* magnesium rhodium aluminum boride (Mg2Rh5AlB2) (space group P4/mbm): DFT (r2SCAN) imaginary part of the dielectric constant due to interband transitions at 3 eV 9.9, imaginary part of the dielectric constant due to interband transitions at 5 eV 7.0
* ruthenium zinc antimonide (Ru9Zn7Sb8) (space group Fm-3m): DFT (r2SCAN) imaginary part of the dielectric constant due to interband transitions at 0.5 eV 49, imaginary part of the dielectric constant due to interband transitions at 0.75 eV 26, imaginary part of the dielectric constant due to interband transitions at 1 eV 24, imaginary part of the dielectric constant due to interband transitions at 1.25 eV 21, imaginary part of the dielectric constant due to interband transitions at 1.5 eV 14, imaginary part of the dielectric constant due to interband transitions at 2 eV 12